formula & space group & case & functional & remark & result \\
\hline
sodium selenide (110)/Ca₃SnO(110) interface, lattice match 2 & - & - & r2SCAN+rVV10 with HSE06 band edges & - & valence band offset of Na₂Se with respect to Ca₃SnO -3.18 eV; conduction band offset of Na₂Se with respect to Ca₃SnO -0.470 eV \\
Ti₆IrGa intermetallic & Pm3̄ & (100) slab & DFT-PBEsol & - & E_vac − E_F 3.79 eV \\
titanium trialuminide (001) on an indium phosphide (100) substrate & - & - & r2SCAN+rVV10 with HSE06 band edges & this method failed a lab check: a barrier's change between two metals on one substrate & electron injection barrier 0.733 eV; hole injection barrier 0.649 eV \\
thallium yttrium tantalum oxide (TlY₂Ta₃O₁₂) & P2/c & partner: Ag(111) & DFT-r2SCAN & - & r²SCAN adhesion energy per unit area on silver (111) 0.94 J/m^2; ratio of work of adhesion to work of cohesion for the interface with Ag(111) (DFT-r2SCAN) 0.52; γ_int with Ag(111) (r2SCAN) 0.47 J/m^2 \\